Simulation summary

Crystal; Symmetry; System; Method; Remark; Result
clean Ge(001)-2×1 with +1.5% in-plane biaxial strain; -; "reaction SiH2Cl2(g) → SiH2Cl* + Cl* (dissociative adsorption; the two halves go to facing atoms of two dimer rows) at whichever two nearby dimer atoms give the lowest path (bare Ge and bare Ge), A = 2.64 nm² per surface cell"; RPBE//r²SCAN+rVV10; not checked against measurements; "E_ads before reaction (negative = bound) 0.37 eV; reaction energy from separated reactants to product -0.40 eV; E(product, best site found) − E(separated reactants) -0.69 eV"
Si(100)-(2×1) surface made up of H–Si–Si–NH₂ dimers with all NH₂ groups on one side of the row; -; band of the Si-H stretch of SiH bonded to three Si (2 modes per cell) at the reacting site before the step N-H* + MoO2Cl2 → N-MoO2Cl* + HCl, in-plane cell area of 1.2 nm²; r²SCAN+rVV10; -; "average length of the stretching bonds 1.498 Å; Cartesian interatomic force constant along the bond 15.5 eV/Å²"
adsorbate-free Ru (0001) facet; -; "Cl atom (in BCl2; bonded to B, and to Ru of the surface; one of 2 alike) of reacted BCl3 (split into BCl2 (on Ru) and Cl (on Ru)), surface coverage 0.99 nm⁻²"; r²SCAN ΔSCF on r²SCAN+rVV10 geometries; "not checked against measurements; other products may be lower"; "Cl 2p3/2 binding energy plus the adsorbate-free surface's work function minus the 2p3/2 binding energy of Cl bonded to B in gaseous BCl₃ -2.71 eV; Cl 2p3/2 CLS in the initial-state approximation, relative to Cl bonded to B in gas-phase BCl₃, after addition of the adsorbate-free slab's work function 0.51 eV; Cl 2p3/2 core-level shift minus its initial-state part, both relative to Cl bonded to B in gas-phase BCl₃ and with the adsorbate-free surface work function added -3.22 eV"
TiSi₂O₆ glass; -; one H2 molecule; transition-state theory on PBE0-D3(BJ) on r²SCAN+rVV10 geometries; "not checked against measurements; a learned potential made the glass; uncertain by an order of magnitude or more; a real film may be far more permeable"; "log10 permeability in mol/(m s Pa) at 25 °C (dilute-gas limit, median of 5 cells) -19.8; log10 permeability in mol/(m s Pa) at 200 °C (dilute-gas limit, median of 5 cells) -17.3; log10 permeability in mol/(m s Pa) at 400 °C (dilute-gas limit, median of 5 cells) -16.0; log10 permeability in mol/(m s Pa) at 900 °C (dilute-gas limit, median of 5 cells) -14.6"
reactant adduct of the vapor-phase abstraction step RhCl(PF₃)₂ + SiH₃ → Rh(PF₃)₂ + SiH₃Cl; -; total electron spin 1/2; ωB97M-V//ωB97X-D3(BJ); not checked against measurements; enthalpy relative to the separated reactants at 298 K -185.5 kJ mol⁻¹
amorphous SiO₂ surface with an OH density of 4.1 nm⁻²; -; "reaction O-[C3H9Si]* + Ru(EtCp)(dmpd) → O-Ru(EtCp)* + [C3H9Si]dmpd (Ru(EtCp)(dmpd) = (2,4-dimethylpentadienyl)(ethylcyclopentadienyl)ruthenium) at a full inhibitor layer of (dimethylamino)trimethylsilane (bound by SiMe3(NMe2) + H* → SiC3H9* + C2H7N; 2.8 per nm²), 1.45 nm² slab cell, gas phase at 10 Pa"; transition-state theory on optB88-vdW//r²SCAN+rVV10; "not checked against measurements; from a constrained structure, not a true saddle; one patch of a glass that a learned potential made; the final products' energy is unknown; the slab has a lower form; with estimated vibrations"; "log10(r_net / s⁻¹) per site at 150 °C, competing reactions neglected -39.8; log10(r_net / s⁻¹) per site at 250 °C, competing reactions neglected -32.5; log10(r_net / s⁻¹) per site at 350 °C, competing reactions neglected -27.5"
CrB-type ZrAl; -; -; RPBE//rev-vdW-DF2; not checked against measurements; "free energy of formation at 200 °C from harmonic phonons -0.446 eV/atom; free energy of formation at 300 °C from harmonic phonons -0.441 eV/atom; free energy of formation at 400 °C from harmonic phonons -0.436 eV/atom"
the reaction MoO(OH)* → MoO* + OH* on Mo/Si-terminated tetragonal MoSi2(110); -; -; RPBE//rev-vdW-DF2; this method puts whole depositions too far uphill; reaction energy E_rxn, non-interacting separate adsorbates 1.20 eV
bare Cu(111); -; "reaction RuO4 → RuO3* + O* at a full inhibitor layer of pyrrole (bound by pyrrole → C4H4N* + ½ H2; 4.0 per nm²), less one molecule per cell,, 1.48 nm² cell, gas at 10 Pa"; transition-state theory on r²SCAN+rVV10; "not checked against measurements; a structure isn't fully relaxed; with estimated vibrations"; decadic logarithm of the reverse reaction rate constant, k in s⁻¹, at 250 °C 8.9
adsorbate-free, TiO₂-terminated (001) slab of tetragonal SrTiO₃; -; etch step CH3F(g) → CH3 (on 1 O) + F (on 1 Ti) (CH3F breaking its C-F bond), surface area of 1.21 nm² per cell; rev-vdW-DF2//r²SCAN+rVV10; not checked against measurements; "activation barrier relative to the adsorbed state 1.62 eV; transition-state energy vs. reactants at infinite separation 1.07 eV; reverse activation energy 2.66 eV"
isolated Al atom on substrate-free 1H-WS₂ single layer with a same-side S vacancy pair on nearest-neighbour sites of the upper face; -; as adsorbed, incident from above, supercell with 79 atoms in the sheet; r²SCAN+rVV10; -; "E_HOMO − E_vac (atom side) -5.49 eV; E_LUMO vs. vacuum level on the side with the atom -4.84 eV"
aqueous conversion of [Zn(CN)(H2O)5]⁺ (octahedral, singlet, ligand bound by 1 C) to [Zn(CN)(H2O)4]⁺ (trigonal bipyramidal, singlet, ligand bound by 1 C); -; "balanced by liquid water; ligand, in any protonation state: cyanide"; r²SCAN-D4/SMD//B3LYP-D4 with no outer waters; not checked against measurements; standard Gibbs energy difference (products − reactants) at 25 °C -1.5 kJ mol⁻¹
In₂O₃ in the amorphous phase; -; "In atom (bonded to 5 O; 3.76 Å from the defect) at an O vacancy holding two H (charge 0; as two H on metals; the missing O was bonded to 4 In; nearest metals In at 2.0 Å, In at 2.1 Å, In at 2.9 Å, In at 3.2 Å and In at 3.6 Å)"; r2SCAN meta-GGA; "such values missed their lab check, which had only other elements; a learned potential made the glass; the structure isn't a minimum in HSE06"; "¹¹⁵In quadrupolar coupling constant C_Q 232 MHz; EFG tensor asymmetry 0.56"
wurtzite Al₀.₆₇Sc₀.₃₃N with 8.33% B on the cation sublattice; -; (0001)-oriented film at 0% biaxial strain, single Al₂₈Sc₁₆B₄N₄₈ special quasirandom structure, monodomain; r²SCAN+rVV10; not checked against measurements; "e33 piezoelectric coefficient 2.14 C/m2; e31 piezoelectric coefficient -0.80 C/m2; e15 piezoelectric coefficient -0.26 C/m2; effective piezoelectric stress coefficient e31,f of a clamped film -2.17 C/m2"
Si2N2O; Cmc21; N on O's site next to a vacancy of O, charge 0, spin 1/2, about Cs symmetry, nucleus: N with 3 Si at 1.72 to 1.75 Å, 2.62 Å from the atom with the most spin, mean of 2 alike; r²SCAN on HSE06 geometries; in a test radical the isotropic part was over 25% off the all-electron value; "¹⁴N isotropic hyperfine coupling constant 10.2 MHz; ¹⁴N anisotropic hyperfine constant b (A∥ = a + 2b) 3.72 MHz"
amorphous mixed oxide of indium, gallium and zinc in the atomic proportions 2:1:1; -; "Zn atom (bonded to 4 O; 3.95 Å from the defect) at an O vacancy holding one H (charge -1; as H on metal; the missing O was bonded to 1 In, 1 Ga and 1 Zn; nearest metals In at 2.2 Å, In at 2.6 Å, Ga at 3.3 Å, Zn at 3.6 Å and Ga at 3.8 Å)"; r2SCAN meta-GGA; "such values missed their lab check; a learned potential made the glass; it may ionize in a larger cell; metals trap two of the electrons, and in HSE06 such forms are almost never as stable as charge +1; includes a lasting rearrangement of the glass"; "⁶⁷Zn quadrupole coupling constant (C_Q) 28.5 MHz; EFG tensor asymmetry 0.23"